Simulation summary

With rev-vdW-DF2, we obtain for SiO adsorbed on Ni-terminated δ-Ni2Si(100) (axes b < a < c) a ΔZPVE on adsorption of 0.04 eV, a total net Bader charge summed over the adsorbate atoms of -0.52 e, a ΔΦ (after minus before adsorption) at one adsorbate per 1.05 nm² of 0.06 eV and a harmonic ν_max of the adsorbate of 610 cm-1.